DFT results

Within DFT-r2SCAN, Hf$_{3}$Zr$_{7}$Ga$_{3}$Sb$_{3}$ (P-62m) is found to have an occupation n_4p per Ga atom of 2.5, a normalized first moment of the occupied Ga 4p projected density of states about E$_{F}$ of -2.14 eV, an occupation n_5s per Sb atom of 1.4, a normalized first moment of the occupied Sb 5s projected density of states about E$_{F}$ of -10.65 eV, an occupation n_5p per Sb atom of 3.5 and a normalized first moment of the occupied Sb 5p projected density of states about E$_{F}$ of -3.94 eV.

Within r²SCAN+U, Ti$_{17}$O$_{24}$N$_{6}$ (C2) is found to have an electron band mass of 11.00 m₀.

LaCuAlGe$_{2}$ (I-4m2) was studied in DFT-r2SCAN, where its interband ε$_{2}$ at 3 eV equals 16 and its interband ε$_{2}$ at 5 eV equals 9.4.

Within DFT-r2SCAN, Zr3Mn8Si (Cm) is found to have an average Bader volume of Zr of 15.2 Å^3, an average Bader volume of Mn of 15.1 Å^3 and an average Bader volume of Si of 20.0 Å^3.

SrLaNiTaO6 (Cm) was studied in r²SCAN+U, where its effective valence band density of states (300 K) equals 4e+20 cm⁻³, its spacing between the uppermost valence band and the next one of like spin equals 0.03 eV and its absolute energy difference between the majority- and minority-spin VBMs equals 0.03 eV.

SrBi$_{4}$Ti$_{4}$O$_{15}$ (Cmc2$_{1}$) was studied in DFT-r2SCAN, where its elastic modulus c$_{11}$ equals 138 GPa, its elastic modulus c$_{12}$ equals 73.0 GPa, its elastic modulus c$_{13}$ equals 47.4 GPa, its elastic modulus c$_{22}$ equals 223 GPa, its elastic modulus c$_{23}$ equals 17.9 GPa and its elastic modulus c$_{33}$ equals 162 GPa.

Within DFT-r2SCAN, Li$_{3}$Cd$_{2}$IrO$_{6}$ (C2/m) is found to have an Ir spin moment magnitude (with SOC) of 0.77 μ_B.

CrPd$_{6}$Cu$_{3}$ (P2$_{1}$/m) was studied in DFT-r2SCAN, where its formation energy from the elements equals -0.10 eV atom⁻¹.

Zr$_{2}$VMn$_{3}$ (P6$_{3}$/mmc) was studied in DFT-r2SCAN, where its average Bader volume of Zr equals 16.2 Å^3, its average Bader volume of V equals 14.9 Å^3 and its average Bader volume of Mn equals 17.3 Å^3.

Within DFT-r2SCAN, La$_{3}$PtAu$_{2}$ (Immm) is found to have an occupation n_5d per La atom of 2.0, a normalized first moment of the occupied La 5d projected density of states about E$_{F}$ of -2.71 eV, an occupation n_4f per La atom of 0.2, a normalized first moment of the occupied La 4f projected density of states about E$_{F}$ of -2.54 eV, an occupation n_5d per Pt atom of 8.9 and a normalized first moment of the occupied Pt 5d projected density of states about E$_{F}$ of -3.81 eV.

MgIn$_{4}$Bi$_{2}$ (Cmmm) was studied in r²SCAN+rVV10, where its color coordinate L* equals 88, its a* equals 0.00, its b* equals 5 and its chroma (C*$_{ab}$) equals 5.

Within DFT-r2SCAN, YIr (Pnma) is found to have an average interband ε₂ between 800 and 2500 nm of 41.

HfZrMnRh (P4mm) was studied in DFT-r2SCAN, where its wavelength at the reflectance minimum equals 560 nm and its reflectance at the local minimum of the reflection spectrum equals 50 %.

Within r²SCAN+U shifted to the HSE06 gap, monoclinic BiCrO$_{3}$ is found to have a n$_{∞}$ of 2.46, an electronic part of the relative permittivity (ε$_{el}$) of 6.05, a n(589 nm) of 2.56, a static electronic birefringence of 0.046, a birefringence (λ = 589 nm) of 0.055 and a V-number of 19.

HgGa$_{4}$As$_{4}$Se (R3m) was studied in r²SCAN+rVV10, where its hole effective mass in the ab plane equals 0.33 m₀ and its m$_{h}$* (∥ c) equals 1.4 m₀.

CaRhPdGa$_{2}$ (I-4m2) was studied in DFT-r2SCAN, where its V$_{zz}$(Pd) equals 4.48 ×10²¹ V/m², its asymmetry parameter of the electric field gradient at Pd equals 0.00, its absolute value of eQV_zz/h at the palladium nucleus equals 71.6 MHz, its highest-frequency Pd NQR line equals 21.5 MHz, its V$_{zz}$(Ga) equals 1.91 ×10²¹ V/m² and its asymmetry parameter of the electric field gradient at Ga equals 0.99.